First-principles data

crystal & space group & functional & remark & formation energy from the elements [eV atom⁻¹] & experimental value \\
\hline
tetragonal Ca₃PN₃ & P4/mmm, tetragonal & RPA@r2SCAN & - & -0.69 & - \\
tetragonal BaGa₂Ge₂ & I4/mmm, tetragonal & mBEEF & - & -0.37 & - \\
orthorhombic Ba₂Al₃Sn & Pmm2, orthorhombic & HSE06 & doubtful: it includes the strain energy of another functional's geometry & -0.41 & - \\
tetragonal CdSnZn₂Te₄ & I4̄, tetragonal & vdW-DF2 & - & -0.37 & - \\
monoclinic ordered In₀.₆Ga₀.₂Al₀.₂P & Cm, monoclinic & r2SCAN+D3(BJ)-ATM & doubtful: it includes the strain energy of another functional's geometry & -0.46 & - \\
rhombohedral SrGa₂P₂ & R3̄m, rhombohedral & PBEsol+D3(BJ) & - & -0.70 & - \\
hexagonal SnSe₂ & P6₃/mmc, hexagonal & rVV10 & - & -0.12 & SnSe2 (P-3m1): formation enthalpy = -124.7 kJ/mol (298 K) \\
Ag9Li & P4/mmm & HSE06 & doubtful: it relaxed to a cell whose proportions differ from the given one's by over 8% & -0.03 & - \\